Simulation summary

* CNZr4 (Imma), start: r²SCAN: G0W0 from r2SCAN lifetime of electrons at 2 eV by G0W0 4.8 fs, inelastic mean free path of electrons at 2 eV by G0W0 1.7 nm, lifetime of holes at 2 eV by G0W0 3.1 fs, inelastic mean free path of holes at 2 eV by G0W0 0.9 nm, inelastic mean free path of electrons at 5 eV by G0W0 0.4 nm
* barium magnesium fluoride (Cmc2_1): r2SCAN meta-GGA lattice thermal conductivity along a at 300 K by the Boltzmann equation in r2SCAN 1.98 W/(m K), lattice thermal conductivity along b at 300 K by the Boltzmann equation in r2SCAN 1.26 W/(m K), lattice thermal conductivity along c at 300 K by the Boltzmann equation in r2SCAN 1.82 W/(m K), free path beyond which half of the heat is carried at 300 K by the Boltzmann equation in r2SCAN 16.6 nm, mean lattice thermal conductivity with one isotope of each element at 300 K by the Boltzmann equation in r2SCAN 1.69 W/(m K), share of the heat-carrying phonons' scattering that is by four-phonon collisions at 300 K by the Boltzmann equation in r2SCAN 15.0 %